First-principles data

Within rev-vdW-DF2, subsurface interstitial O under the Al-terminated Al3Ta(110) surface (the most weakly bound atom of an adsorbed layer of 4.3 O atoms/nm² (3 per cell), with the others left on the surface, most stable site up to 2.15 Å deep) is found to have a height of O above the clean surface's top atoms of -0.72 Å, a distance from O to the nearest Al of 1.83 Å, a distance from O to the nearest Ta of 2.10 Å, a distance from O to the nearest other O of the layer of 4.16 Å and a Bader charge of O of -1.72 e.

Within rev-vdW-DF2, the O_W defect 1.2 Å beneath the Si-terminated surface of tetragonal WSi₂(112) (oxygen relaxes away from the ideal site) (remark: metastable, as the impurity lies lower away from the site) is found to have a height of O above the clean surface's top atoms of -0.33 Å, a displacement of O from the lattice site of 1.66 Å, a distance from O to the nearest Si of 1.79 Å, a Bader charge of O of -1.64 e and a largest displacement of a host atom of 0.74 Å.

subsurface interstitial O under the ferromagnetic Ni(111) surface (2.1 O atoms/nm², most stable site 2.15 to 4.3 Å deep) was studied in rev-vdW-DF2, where its height of O above the clean surface's top atoms equals -2.93 Å, its distance from O to the nearest Ni equals 1.89 Å, its Bader charge of O equals -0.98 e and its change in the slab's magnetic moment equals 0.0 μB.

O substituting for one Si atom at a depth of 5.3 Å in Si-terminated ZrSi₂(021) (axes c < a < b, O relaxes off the site) was studied in rev-vdW-DF2, where its height of O above the clean surface's top atoms equals -4.76 Å, its displacement of O from the lattice site equals 0.86 Å, its distance from O to the nearest Si equals 1.73 Å, its Bader charge of O equals -1.41 e and its largest displacement of a host atom equals 0.15 Å.

Within rev-vdW-DF2, a single oxygen solute atom on a substitutional site 5.2 Å below the (110) surface of rhodium (oxygen relaxes away from the ideal site) is found to have a height of O above the clean surface's top atoms of -4.45 Å, a displacement of O from the lattice site of 0.94 Å, a distance from O to the nearest Rh of 1.99 Å, a Bader charge of O of -0.75 e and a largest displacement of a host atom of 0.06 Å.

one O-for-Al substitution 4.7 Å deep in θ-CuAl₂(001) with Al termination (oxygen relaxes away from the ideal site) was studied in rev-vdW-DF2, where its height of O above the clean surface's top atoms equals -6.09 Å, its displacement of O from the lattice site equals 1.92 Å, its distance from O to the nearest Al equals 1.82 Å, its Bader charge of O equals -1.73 e and its largest displacement of a host atom equals 0.18 Å.

the transition state for diffusion of O into the Si-terminated tetragonal MoSi2(112) surface (1.2 oxygen atoms nm⁻², on the path linking the energetically preferred shallow (≤ 2.15 Å) and deeper (2.15–4.3 Å) subsurface positions) was studied in rev-vdW-DF2, where its height of O above the clean surface's top atoms equals -3.02 Å, its distance from O to the nearest Si equals 1.81 Å, its distance from O to the nearest Mo equals 1.99 Å and its Bader charge of O equals -1.52 e.

Within rev-vdW-DF2, the transition-state structure for O diffusing into Al₃Sc(111) (Al/Sc termination) (10.3 O/nm² (9/cell), weakest-bound adatom, surface ↔ subsurface (≤ 2.15 Å deep), most stable site of each, rest on the surface) (remark: the layer reconstructs the surface, and other reconstructions may be lower) is found to have a height of O above the clean surface's top atoms of -0.76 Å, a distance from O to the nearest Al of 1.84 Å, a distance from O to the nearest Sc of 2.14 Å, a distance from O to the nearest other O of the layer of 2.50 Å and a Bader charge of O of -1.69 e.

interstitial O in the subsurface of Si-terminated CoSi₂(111) (most favorable subsurface site in the 2.58–5.16 Å depth range for the most weakly adsorbed atom at a coverage of 10.1 O atoms per nm² (5 per supercell), the rest left on the surface) was studied in rev-vdW-DF2 (remark: the layer reconstructs the surface, and other reconstructions may be lower; metastable, as a structure with a displaced host atom lies lower), where its height of O above the clean surface's top atoms equals -3.39 Å, its distance from O to the nearest Si equals 1.69 Å, its distance from O to the nearest Co equals 1.90 Å, its distance from O to the nearest other O of the layer equals 4.72 Å and its Bader charge of O equals -1.55 e.

Within rev-vdW-DF2, the transition-state structure for O diffusing into NiSi(111) (Ni/Si termination) (axes b < a < c, 1.3 O atoms/nm², between its most stable site up to 2.15 Å deep and that 2.15 to 4.3 Å deep) (remark: the saddle leads to a state with a displaced host atom) is found to have a height of O above the clean surface's top atoms of -2.33 Å, a distance from O to the nearest Si of 1.76 Å, a distance from O to the nearest Ni of 1.97 Å and a Bader charge of O of -1.53 e.

Within rev-vdW-DF2, O substituting for one Ru atom 0.8 Å beneath the stepped Ru(10-15) surface (oxygen relaxes away from the ideal site) (remark: metastable, as the impurity lies lower away from the site) is found to have a height of O above the clean surface's top atoms of 0.78 Å, a displacement of O from the lattice site of 2.34 Å, a distance from O to the nearest Ru of 1.91 Å, a Bader charge of O of -0.80 e and a largest displacement of a host atom of 0.17 Å.

Within rev-vdW-DF2, subsurface interstitial O under the Si-terminated IrSi(011) surface (axes b < a < c, 1.3 O atoms/nm², most stable site up to 2.15 Å deep) is found to have a height of O above the clean surface's top atoms of -2.25 Å, a distance from O to the nearest Si of 1.71 Å, a distance from O to the nearest Ir of 2.05 Å and a Bader charge of O of -1.49 e.

a single O-for-Nb substitution 1.2 Å under the terminating Si plane of NbSi₂(10-12) (oxygen relaxes away from the ideal site) was studied in rev-vdW-DF2, where its height of O above the clean surface's top atoms equals 0.36 Å, its displacement of O from the lattice site equals 1.95 Å, its distance from O to the nearest Si equals 1.70 Å, its Bader charge of O equals -1.56 e and its largest displacement of a host atom equals 0.83 Å.

the oxygen atom adsorbed on the (111) surface of palladium (lowest-energy site at a coverage of 1.7 O/nm²) was studied in rev-vdW-DF2, where its height of O above the clean surface's top atoms equals 1.16 Å, its distance from O to the nearest Pd equals 1.99 Å and its Bader charge of O equals -0.65 e.

subsurface interstitial O under the Si-terminated C54-TiSi2(111) surface (axes a < b < c, the most weakly bound atom of an adsorbed layer of 4.4 O atoms/nm² (3 per cell), with the others left on the surface, most stable site up to 2.15 Å deep) was studied in rev-vdW-DF2 (remark: the clean surface is partly reconstructed; metastable, as a structure with a displaced host atom lies lower), where its height of O above the clean surface's top atoms equals -0.93 Å, its distance from O to the nearest Si equals 1.75 Å, its distance from O to the nearest Ti equals 1.95 Å, its distance from O to the nearest other O of the layer equals 2.44 Å and its Bader charge of O equals -1.59 e.

Within rev-vdW-DF2, the transition state for diffusion of O into the Ni-terminated δ-Ni2Si(100) surface (axes b < a < c, the most weakly bound atom of an adsorbed layer of 5.7 O atoms/nm² (3 per cell), with the others left on the surface, between its most stable site up to 2.15 Å deep and that 2.15 to 4.3 Å deep) (remark: a whole plane shifted sideways, so it may depend on the slab's size) is found to have a height of O above the clean surface's top atoms of -5.28 Å, a distance from O to the nearest Si of 1.68 Å, a distance from O to the nearest Ni of 1.94 Å, a distance from O to the nearest other O of the layer of 6.45 Å and a Bader charge of O of -1.35 e.

the oxygen atom adsorbed on the (111) surface of copper (3 O adatoms per cell (5.9 nm⁻²), the most weakly bound one in its preferred site while the rest remain adsorbed) was studied in rev-vdW-DF2, where its height of O above the clean surface's top atoms equals 1.29 Å, its distance from O to the nearest Cu equals 1.82 Å, its distance from O to the nearest other O of the layer equals 3.61 Å and its Bader charge of O equals -0.92 e.

Within rev-vdW-DF2, subsurface O_i beneath Al/Co-terminated CoAl(110) (O in its lowest-energy position at 2.15–4.3 Å depth, 1.5 atoms nm⁻²) is found to have a height of O above the clean surface's top atoms of -2.27 Å, a distance from O to the nearest Co of 1.83 Å, a distance from O to the nearest Al of 1.89 Å and a Bader charge of O of -1.58 e.

subsurface O_i beneath Al/Rh-terminated RhAl(110) (10.6 O/nm² adlayer (8 per cell), weakest-bound atom placed in its most stable position at most 2.15 Å beneath the surface, all others adsorbed) was studied in rev-vdW-DF2 (remark: the layer reconstructs the surface, and other reconstructions may be lower; a whole plane shifted sideways, so it may depend on the slab's size; metastable, as a structure with another adatom moved lies lower), where its height of O above the clean surface's top atoms equals -0.98 Å, its distance from O to the nearest Al equals 1.87 Å, its distance from O to the nearest Rh equals 2.12 Å, its distance from O to the nearest other O of the layer equals 2.62 Å and its Bader charge of O equals -1.49 e.

Within rev-vdW-DF2, interstitial O in the subsurface of Si-terminated PtSi(011) (axes b < a < c, the most weakly bound atom of an adsorbed layer of 10.1 O atoms/nm² (8 per cell), with the others left on the surface, most stable site up to 2.37 Å deep) (remark: a host atom moved far off its site; metastable, as a structure with a displaced host atom lies over 1 eV lower) is found to have a height of O above the clean surface's top atoms of -1.49 Å, a distance from O to the nearest Si of 1.76 Å, a distance from O to the nearest Pt of 2.14 Å, a distance from O to the nearest other O of the layer of 2.88 Å and a Bader charge of O of -1.47 e.

the O_Si defect 5.0 Å beneath the Si/Ti-terminated (210) surface of TiSi (axes b < c < a) was studied in rev-vdW-DF2, where its height of O above the clean surface's top atoms equals -5.16 Å, its displacement of O from the lattice site equals 0.73 Å, its distance from O to the nearest Ti equals 1.91 Å, its Bader charge of O equals -1.29 e and its largest displacement of a host atom equals 0.36 Å.